Calculated properties

r2SCAN gives a vacancy of O next to interstitial H in ZrSiO4 (space group I41/amd) (charge +1, Cs symmetry, local vibrational mode: the 2nd highest of 2, a bend or wag of H across its bond to Si, in a phonon gap) (remark: its lab check passed, but had no case like this; the H fills the vacancy) a mode frequency (harmonic) of 782 1/cm.
r2SCAN+rVV10 predicts that the band of the umbrella of BH3 bonded to Si (one mode per cell) at the reacting site after the step B2H6(g) → BH3* + BH3(g) (at two neighbouring top atoms (bare Si and bare Si)) on otherwise H-terminated Si(111) (lateral cell size 1.2 nm²) (remark: the product may have lower forms) has a harmonic normal-mode frequency of 942 1/cm and a harmonic frequency ω of the deuterated analog (D for H) of 726 1/cm.